Calculated properties

trigonal MgCdZnO₃ [P3m1], oxygen-site nitrogen (N(O)) (site 5 of 6), 1/18 substitution | PBE (remark: doubtful: it includes the strain energy of another functional's geometry) | substitution energy 4.61 eV
Na2CO3 [C2/m] | PBEsol | conduction-band effective mass 0.61 m₀
Th3Si2 [P4/mbm] | r2SCAN+SOC (remark: doubtful: it includes the strain energy of another functional's geometry) | ΔHf -0.70 eV/atom [lab value: formation enthalpy -279.6 kJ/mol (298 K)]
(010) monoclinic BaPSe₃ surface [P2₁/c], slab thickness = 4.1 Å | PBE | work function Φ 4.32 eV